Ti6GeSi in P-4 by r2SCAN -> bulk modulus 130 GPa